DFT results

| Crystal | Space group | System | Functional | Remark | Result |
|---|---|---|---|---|---|
| Sn2WCrS8 | Pmm2 | ultrathin sheet, 1L | rev-vdW-DF2 | - | DOS near E_F (about ±0.2 eV) 0.420 states/eV per atom |
| Nb6AsP5(010) surface | Imm2 | film 10.0 angstroms in thickness | DFT (PBEsol) | - | DOS near E_F (about ±0.2 eV) 0.580 states/eV per atom |
| MoRu(11-20) surface | P-6m2 | film 9.7 angstroms in thickness | PW91 | - | DOS near E_F (about ±0.2 eV) 1.066 states/eV per atom |
| Ni2SiGe(010) surface | Pmc21 | film 16.9 angstroms in thickness | DFT (PBEsol) | - | DOS near E_F (about ±0.2 eV) 0.438 states/eV per atom |
| Ge3C(11-20) surface | R3m | film 5.5 angstroms in thickness | DFT (PBEsol) | - | DOS near E_F (about ±0.2 eV) 0.463 states/eV per atom |
| ZrSn2(010) surface | Fddd | film 4.8 angstroms in thickness | r2SCAN meta-GGA | - | DOS near E_F (about ±0.2 eV) 0.640 states/eV per atom |
| SrHfTe6 | Amm2 | ultrathin sheet, 2 monolayers | DFT-LDA | - | DOS near E_F (about ±0.2 eV) 0.387 states/eV per atom |
| Ag2NiSn(100) surface | P4/nmm | film 6.3 angstroms in thickness | DFT (PBE) | doubtful | DOS near E_F (about ±0.2 eV) 0.507 states/eV per atom |
| L12 Ni3Fe(111) surface | - | film 8.0 angstroms in thickness | WC | - | DOS near E_F (about ±0.2 eV) 0.778 states/eV per atom; largest atomic spin magnetic moment 2.962 μ_B |
| W2Mo | I4/mmm | (001) surface, 4.7 Å film | DFT (PBEsol) | - | DOS near E_F (about ±0.2 eV) 2.025 states/eV per atom |
| L10 AuCu | - | - | PBE+D3(BJ) | - | DOS near E_F (about ±0.2 eV) 0.305 states/eV per atom; average Fermi velocity 11.06 10⁵ m/s |
| CrMnTe2 | P-3m1 | (10-10) surface, 14.2 Å film | DFT (PBEsol) | - | DOS near E_F (about ±0.2 eV) 0.567 states/eV per atom; near-E_F spin polarization 0.96 %; largest atomic spin magnetic moment 3.797 μ_B |
| CoNiAl2(110) surface | P4/mmm | film 4.1 angstroms in thickness | DFT (PBEsol) | - | DOS near E_F (about ±0.2 eV) 0.797 states/eV per atom; largest atomic spin magnetic moment 0.000 μ_B |
| HfMoCN(11-20) surface | P3m1 | film 7.4 angstroms in thickness | DFT-LDA | - | DOS near E_F (about ±0.2 eV) 0.545 states/eV per atom |
| rock-salt zirconium mononitride(001) surface | Fm-3m | film 4.6 angstroms in thickness | DFT (PBE) | - | DOS near E_F (about ±0.2 eV) 0.449 states/eV per atom |
| γ''-iron mononitride(110) surface | - | film 10.5 angstroms in thickness | DFT (PBE) | doubtful | DOS near E_F (about ±0.2 eV) 0.810 states/eV per atom |
| Cu | Fm-3m | (111) surface, 16.5 Å film | r2SCAN+D3(BJ) | - | DOS near E_F (about ±0.2 eV) 0.293 states/eV per atom |
| CoPtNi(11-20) surface | P3m1 | film 3.9 angstroms in thickness | DFT (PBEsol) | - | DOS near E_F (about ±0.2 eV) 1.387 states/eV per atom; near-E_F spin polarization -67.07 %; largest atomic spin magnetic moment 2.049 μ_B |
| Ta2AsP | Imm2 | - | r2SCAN meta-GGA | - | DOS near E_F (about ±0.2 eV) 0.116 states/eV per atom |
| TaGaAs(001) surface | C2 | film 18.0 angstroms in thickness | DFT (PBEsol) | - | DOS near E_F (about ±0.2 eV) 0.512 states/eV per atom |
| Rh | Fm-3m | (111) surface, 4.4 Å film | DFT (PBEsol) | - | DOS near E_F (about ±0.2 eV) 1.841 states/eV per atom |
| Ba3Al2Si2 | Immm | (010) surface, 5.0 Å film | r2SCAN meta-GGA | - | DOS near E_F (about ±0.2 eV) 0.961 states/eV per atom |
| rock-salt europium(II) oxide(110) surface | - | film 7.0 angstroms in thickness | r2SCAN meta-GGA | doubtful | DOS near E_F (about ±0.2 eV) 0.731 states/eV per atom; near-E_F spin polarization 99.99 % |
| MoFe2B4(001) surface | Immm | film 12.5 angstroms in thickness | DFT-LDA | - | DOS near E_F (about ±0.2 eV) 0.579 states/eV per atom; near-E_F spin polarization -46.42 %; largest atomic spin magnetic moment 1.532 μ_B |